[r2SCAN+rVV10] hydroxylated wurtzite ZnO(0001) (5.6 bridging OH/nm²), B atom (in B2H6; bonded to 4 H) of reacted B2H6 (rearranged), coverage 0.92 per nm² (remark: the slab has an unscreened polarization field; other products may be lower): shortest bond length B-H = 1.20 Å, longest bond length B-H = 1.31 Å, height above the adsorbate-free surface's top heavy atom = 1.4 Å
[DFT (r2SCAN)] In-Ga-Zn oxide (amorphous, 5:1:3 metal atomic ratio), O atom (bonded to 3 In and 1 Zn; to 3 In without the defect; 3.63 Å from the defect) at an O vacancy with one H 3.7 Å away (charge +1; as H on metal; the missing O was bonded to 3 In and 1 Zn; the metals nearest to the vacant site are Zn at 1.6 Å, In at 2.1 Å, In at 2.6 Å, Zn at 3.0 Å and In at 3.0 Å) (remark: not checked against measurements; a learned potential made the glass; without the cell's charged background, about 0.2 eV higher per unit of positive charge; with the core hole its sign may differ): initial-state O 1s binding-energy shift (relative to its element's mean in the defect-free film) = -0.34 eV, initial-state O 1s binding-energy shift (relative to the same atom without the defect) = -0.09 eV
[hybrid DFT (HSE06)] vacancy on the Ga site near the interface of Al2SiO5 and GaN (0001), 6.1 Å into the GaN from interface 1, the Ga face, (0001), of GaN against Al2SiO5, at a site bonded to 4 N, Fermi level at the VBM of GaN, against α-Ga (remark: one site in one model; the defect moves or rebonds away from this site; not converged with the cell's size; a hybrid's energy for a metal is a doubtful reference; not checked against measurements): formation energy (charge +4) = 5.03 eV, formation energy (charge +3) = 5.12 eV
[ωB97M-V/SMD//B3LYP-D4] reaction Si(OH)F2-OSi(OH)3 + HF + HCl (aq, Si-O cleavage, SiO2 cluster model), 3 further explicit waters, etchant at 1 mol/L, its parts already together, associative path (remark: this method missed its lab check): Gibbs energy of the product complex relative to the separated reactants (25 °C) = 14.6 kJ/mol
[HSE06 on r2SCAN geometries] In-Ga-Zn oxide (amorphous, 10:1:1 metal atomic ratio), O atom (of a hydroxyl; neighbours In at 2.19 Å (which has 6 O), In at 2.39 Å (6 O), In at 2.42 Å (6 O); H at 0.972 Å; 0.97 Å from the defect) at interstitial H (charge -1; as a hydroxyl; nearest metals In at 2.5 Å, In at 2.6 Å, In at 2.7 Å, In at 2.7 Å and In at 3.0 Å) (remark: such values missed their lab check; a learned potential made the glass; it may ionize in a larger cell; metals trap two of the electrons, and in HSE06 such forms are almost never as stable as charge +1; includes a lasting rearrangement of the glass; the sign means little, as η is near 1): quadrupole coupling C_Q of ¹⁷O = -5.91 MHz, field-gradient asymmetry η = 0.97
[hybrid DFT (HSE06)] zinc-blende gallium monoarsenide [F-43m], antisite Ga on the As sublattice neighboring antisite Ga on the As sublattice, charge +1, spin 1/2, about Cs symmetry, nucleus: Ga with 3 As at 2.45 to 2.54 Å and 1 Ga at 2.56 Å, 5.14 Å from the atom with the most spin (remark: the ground state is unsure; the isotropic part lacks core polarization): principal ⁶⁹Ga hyperfine value (smallest in size) = -29.7 MHz, principal ⁶⁹Ga hyperfine value (middle in size) = -30.0 MHz, principal ⁶⁹Ga hyperfine value (largest in size) = -38.1 MHz
[optB86b-vdW on r2SCAN geometries] iridium(IV) oxide [P42/mnm], Fe impurity, rich limits set by the pure elements or spontaneous vacancies, ignoring other compounds (remark: the same calculation in r2SCAN missed its lab check; this route is in doubt): equilibrium activation energy of diffusion by Ir vacancies, from its most stable site (Ir-rich) = 6.96 eV, equilibrium activation energy of diffusion by Ir vacancies, from its most stable site (O-rich) = 4.12 eV
[hybrid DFT (HSE06)] β-gallium sesquioxide [C2/m], substitutional Mo impurity at the Ga site, charge 0, spin 3/2, on the Ga site with 6 O at a mean 2.00 Å, about Cs symmetry, nucleus: Ga with 6 O at 1.93 to 2.09 Å, 3.12 Å from the atom with the most spin, mean of 2 alike: quadrupole coupling eQVzz/h of ⁶⁹Ga = 12.0 MHz, field-gradient asymmetry η = 0.23, net spin on the atom (in its Voronoi cell) = 0.006 electrons, net s spin on the atom (in its PAW sphere) = 0.005 electrons, net p spin on the atom (in its PAW sphere) = 0.001 electrons
[DFT (r2SCAN)] ZnSe [F-43m], Na on Zn's site at the Se core of the 30° Shockley partial, Burgers vector 1/6⟨112⟩, line along ⟨110⟩, glide plane (111), lowest core structure found, one defect per 16.0 Å of line (remark: this method missed its lab check in Si; the core shifts or is rebuilt, so it depends on the defects' spacing; includes the potential of a charged line, which depends on the cell): binding energy to the dislocation (positive if they attract, Fermi level 0.59 eV above the valence band) = 1.14 eV, binding energy to the dislocation (positive if they attract, Fermi level 1.77 eV above the valence band) = 0.19 eV
[optB86b-vdW on r2SCAN geometries] TiSi [Pnma], Mn migration by the vacancy mechanism, on Ti's site, paired with a vacancy of Ti, axes b < c < a, rich limits set by the pure elements or spontaneous vacancies, ignoring other compounds (remark: the same calculation in r2SCAN missed its lab check; diffusion in real samples may be far faster): activation energy of diffusion with equilibrium vacancies (Ti-rich) = 6.10 eV, activation energy of diffusion with equilibrium vacancies (Si-rich) = 4.56 eV
[ωB97M-V/SMD//B3LYP-D4 with no outer waters] [Ag(C3H4N2)2]⁺(aq), linear, singlet, ligand bound by 2 ring N, protonated at ring N ×2; ligand, in any protonation state: imidazole: Wiberg bond order from Ag to the ligand's ring N = 0.29
[r2SCAN+rVV10//rev-vdW-DF2] sublimation Mg2(C10H18N2P)4(s) → Mg2(C10H18N2P)4(g) (C10H18N2P has SMILES CC(C)(C)c1n[n-]c(C(C)(C)C)p1), molecular crystal, space group P21/c, 2 formula units per primitive cell, an ordered model of a disordered crystal (remark: the same calculation in rev-vdW-DF2 missed its lab check on differences between like compounds): static sublimation energy (no vibrations) = 226.1 kJ/mol, sublimation enthalpy at 298 K (estimated as the static energy minus 2RT) = 221.1 kJ/mol